First-principles data

BaSi2O5 (Pnma), Fe on Si's site
functional: r2SCAN with HSE06 band edges
remark: further charges may be stable
(+/0) charge transition level above the VBM: 1.15 eV
(+/0) charge transition level below the CBM: 5.46 eV
(0/-) charge transition level above the VBM: 2.36 eV
(0/-) charge transition level below the CBM: 4.25 eV
(-/2-) charge transition level above the VBM: 5.69 eV
(-/2-) charge transition level below the CBM: 0.91 eV

cubic boron nitride (F-43m), Mg_{B}–Vac_{B}
functional: r²SCAN
remark: Mg_B–v_B(-4) may not be converged; Mg_B–v_B can rearrange into a lower defect
(3-/4-) charge transition level above the VBM: 4.48 eV

tetragonal Cu4SrSbP2(100) slab (P4/mmm), outermost layer Cu2P2, subsurface SrCu2Sb
functional: r²SCAN
work function: 4.87 eV

wolframite-type MgMoO4 (P2/c), O vacancy, site 4g at 0.28 0.39 0.06
functional: DD-RSH-CAM
remark: further charges may be stable
(2+/+) charge transition level above the VBM: 3.40 eV
(2+/+) charge transition level below the CBM: 1.65 eV
(+/0) charge transition level above the VBM: 4.67 eV
(+/0) charge transition level below the CBM: 0.38 eV